According to RPBE//rev-vdW-DF2, the dissociation of cyclo[CH(SiH)CHCHCHCH]* into cyclo[CH(Si)CHCHCHCH]* and H* on the Si-terminated (112) surface of tetragonal MoSi<sub>2</sub> (remark: not checked against measurements; the surface itself rearranges) has a reaction energy E<sub>rxn</sub>, non-interacting separate adsorbates of -0.38 eV. At the rev-vdW-DF2 level, Ga substituting for one Mo atom at a depth of 3.0 Å in Mo(100) shows a vertical offset of Ga above the highest atoms of the clean substrate of -3.07 angstrom, a deviation of the gallium atom from the regular lattice position of 0.04 angstrom, a d<sub>min</sub>(Ga–Mo) of 2.72 angstrom, a Bader charge on Ga of -0.11 e and a maximum host-atom displacement of 0.18 angstrom. According to PBEsol on rescaled r²SCAN geometries, a free-standing 4.04 nm thick (111) film of NiSi2 in Fm-3m (39 atomic layers, both faces Si-terminated and cut 0.78 Å above the next Ni layer, 300 K, current along [1-21]) (remark: not checked against measurements) has a conductance per unit width in the ballistic limit (Fermi energy shifted by -0.2 eV) of 22.6 G₀/nm, a conductance per unit width in the ballistic limit (Fermi energy shifted by -0.1 eV) of 24.3 G₀/nm, a conductance per unit width in the ballistic limit (Fermi energy shifted by +0.1 eV) of 28.5 G₀/nm and a conductance per unit width in the ballistic limit (Fermi energy shifted by +0.2 eV) of 30.1 G₀/nm. At the r²SCAN+rVV10//rev-vdW-DF2 level, the bond-breaking step that turns adsorbed Ti(NH<sub>3</sub>)Br<sub>2</sub> into adsorbed Ti(NH<sub>3</sub>)Br plus bromine adatom on N/Ti-terminated TiN(100) (remark: this method puts whole depositions too far uphill) shows a reaction energy E<sub>rxn</sub>, non-interacting separate adsorbates of 0.93 eV. According to r²SCAN-D4/SMD//B3LYP-D4, the aqueous cleavage of the Ge-F bond of [GeF5-F]²⁻ by OH⁻ (extra explicit H2O: 3, etchant: 1 mol/L, mechanism: dissociative) (remark: this method missed its lab check; the change with temperature is unreliable; continuum solvation is poor at so high a charge; rough, as its top isn't a saddle) has a log10 of the reaction rate per bond in 1/s from the Eyring equation at 80 °C with 1 M etchant of -8.9. At the r²SCAN + T-matrix and Boltzmann transport level, the Cd<sub>Si</sub> defect in zinc-blende SiC (charge state +1, 3 unpaired electrons, free-carrier scattering neglected, defect concentration 1 × 10²⁰ cm⁻³) (remark: this method missed its lab check on dopants that give free carriers; leaves out scattering by the defect's spin or reorientation; may not be converged in the phonon mesh) shows a lattice thermal conductivity κ<sub>L</sub> at 300 K in the mass-only approximation for defect scattering of 215 W/m-K. According to PBEsol ΔSCF on HSE06 geometries, an O atom (bonded to 1 C at 1.46 Å and 1 Si at 1.65 Å with an angle of 110°; 0.6 Å into the amorphous SiO2 from the interface at the C face (000-1) of 4H-SiC) in a stack of 4H-SiC with SiO<sub>2</sub> films on its polar faces (model 3) (remark: atoms' shifts narrowly missed their lab check; one small model of the interface) has an E<sub>B</sub> − ⟨E<sub>B</sub>⟩ for O 1s (average taken inside the amorphous SiO<sub>2</sub>) of -0.87 eV, an initial-state contribution to the O 1s core-level shift relative to the mean line inside the amorphous SiO<sub>2</sub> of 0.25 eV and an O 1s final-state shift vs. the mean BE inside the a-SiO<sub>2</sub> layer of -1.12 eV. According to optB88-vdW//rev-vdW-DF2, tmm adsorbed on Ru(10-15) (tmm: trimethylenemethane) (remark: the same calculation in rev-vdW-DF2 missed its lab check) has a reaction energy of formation from gaseous CH<sub>4</sub> and gaseous H<sub>2</sub> of 1.92 eV.